r²SCAN ΔSCF predicts that a Zn atom (neighbours O at 1.91, 1.97, 2.01 and 2.07 Å; nearest metal Zn at 3.07 Å) in amorphous In-Ga-Zn-O (In:Ga:Zn = 5:1:3) (non-defective cell, melt-quench realization 4) (remark: not checked against measurements; a learned potential made the glass) has a core-level Zn 2p binding-energy shift (relative to its element's mean in the defect-free film) of -0.24 eV.
binary-encounter-Bethe (BEB) theory on Hartree-Fock orbitals with an ωB97M-V threshold gives gaseous MoCp(OH) (name: (cyclopentadienyl)(hydroxo)molybdenum) (remark: not checked against measurements; Hartree-Fock's electronic state may differ from DFT's) an electron-impact ionization rate coefficient (Maxwellian electrons, kT = 2 eV) of 1.2e-15 m³/s, an electron-impact ionization rate coefficient (Maxwellian electrons, kT = 3 eV) of 6.7e-15 m³/s, an electron-impact ionization rate coefficient (Maxwellian electrons, kT = 5 eV) of 3.2e-14 m³/s and an electron-impact ionization rate coefficient (Maxwellian electrons, kT = 10 eV) of 1.4e-13 m³/s.
rev-vdW-DF2 on r²SCAN+rVV10 geometries gives the reaction Si-O + H2O → Si-OH + H-O of one molecule with one Si-O bond in OSG (SiCOH) with one methyl group per three Si atoms (modeled as Si₃₀C₁₀O₅₅H₃₀) (at one Si–O–Si linkage of 124°, 1.64 Å breaking bond selected for a low-energy saddle point, target Si bonded to 3 O and 1 C, leaving O to 2 Si) (remark: barely checked against measurements; the glass is a bond-switching model; probably about 0.2 eV too low, to judge by coupled cluster on molecules) a transition-state energy (relative to the free gas and the empty glass) of 0.67 eV and an activation barrier (from the molecule's lowest state beside the bond) of 1.13 eV.
ωB97M-V with measured sublimation enthalpies and rev-vdW-DF2's formation energy of the solid predicts that the reaction of gaseous TiF₄ with 8 SiHCl₃(g) to give solid TiSi₂, 4 SiCl₄(g), 2 SiF₂(g) and 8 HCl(g) (remark: this method missed its lab check) has a reaction enthalpy at 298 K of 7.19 eV.